First-principles data

hexagonal InCuAl₂O₄ [P6̄m2] | PET-MAD-S 1.6 (machine-learned potential) | minimum optical phonon frequency ω_min at the Γ point (imaginary modes negative): 64.30 cm⁻¹
Pb3SnCd2Se6 [P-3m1] | MACE-MPA-0 (machine-learned potential) | minimum optical phonon frequency ω_min at the Γ point (imaginary modes negative): 12.41 cm⁻¹
GaAlAsSb [Pmc21] | GGA-PBEsol | minimum optical phonon frequency ω_min at the Γ point (imaginary modes negative): 43.53 cm⁻¹
orthorhombic Tl₂Ni₃Se₄ [Fmmm] | BEEF-vdW | minimum optical phonon frequency ω_min at the Γ point (imaginary modes negative): 25.21 cm⁻¹
orthorhombic RuFeCo₄ [Pmmm] | SevenNet-0 (machine-learned potential) | minimum optical phonon frequency ω_min at the Γ point (imaginary modes negative): 58.35 cm⁻¹
orthorhombic Co₂PtCu₂Al₃ [Pmm2] | MACE-MPA-0 (machine-learned potential) | minimum optical phonon frequency ω_min at the Γ point (imaginary modes negative): 37.02 cm⁻¹
hexagonal manganese silicon nitride [P6₃/mmc] | HISS (remark: not the ground state) | minimum optical phonon frequency ω_min at the Γ point (imaginary modes negative): 131.8 cm⁻¹
monoclinic CdSbTe₂Cl [C2/m] | MACE-MPA-0 (machine-learned potential) | minimum optical phonon frequency ω_min at the Γ point (imaginary modes negative): 22.64 cm⁻¹
KReBr6 [R-3] | PET-OMat-S (machine-learned potential) | minimum optical phonon frequency ω_min at the Γ point (imaginary modes negative): 26.02 cm⁻¹
ScMnPd6 [P4/mmm] | GGA-PBEsol | minimum optical phonon frequency ω_min at the Γ point (imaginary modes negative): 101.0 cm⁻¹
rhombohedral Cr₂TiZr₂N₅ [R3m] | MACE-MPA-0 (machine-learned potential) | minimum optical phonon frequency ω_min at the Γ point (imaginary modes negative): 85.44 cm⁻¹
Hf5Ir [C2/m] | GGA-PBEsol | minimum optical phonon frequency ω_min at the Γ point (imaginary modes negative): 59.16 cm⁻¹
tetragonal ordered ScW₀.₅Mo₀.₅ [P4mm] | MACE-MPA-0 (machine-learned potential) | minimum optical phonon frequency ω_min at the Γ point (imaginary modes negative): 80.37 cm⁻¹
triclinic C₈H₆F₃NO [P1̄], at 1.5 GPa | r²SCAN+D3(BJ) | minimum optical phonon frequency ω_min at the Γ point (imaginary modes negative): 50.77 cm⁻¹
cubic TiIrCoPt [F4̄3m] | optPBE-vdW | minimum optical phonon frequency ω_min at the Γ point (imaginary modes negative): 69.48 cm⁻¹
triclinic C₂₈H₂₄N₂O₄S₄ [P1̄], at 1.5 GPa | r²SCAN+D3(BJ) | minimum optical phonon frequency ω_min at the Γ point (imaginary modes negative): 54.76 cm⁻¹